{"formula": "N on Si's site with added H near the interface of SiO2 on Si(001)", "case": "2.8 Å into the Si from interface 1", "xc": "HSE", "remark": "one site in one model; includes a wider rearrangement of the stack; not checked against measurements", "defect binding energy (positive if binding is favorable) relative to H_i placed 7.1 Å inside the Si, with the Fermi energy at the VBM of Si [eV]": 1.68, "E_bind w.r.t. interstitial H lying 7.1 Å into the Si (mid-gap Fermi energy in Si, positive for exothermic binding) [eV]": 2.31, "E_bind w.r.t. interstitial H lying 7.1 Å into the Si (ε_F = E_CBM of Si, positive if exothermic) [eV]": 1.64}